Calculated properties

Compound	Symmetry	System	Theory	Remark	Highest stable charge [e]	Lowest stable charge [e]
wurtzite gallium nitride	P6_3mc	F–In defect pair (F_{N}–In_{Ga})	HSE06	shallow levels aren't counted	2	0